Hf diffusion in bulk Ru; r2SCAN meta-GGA (remark: this method missed its lab check); activation energy for migration of the Hf–vacancy pair on Ru sites: 2.36 eV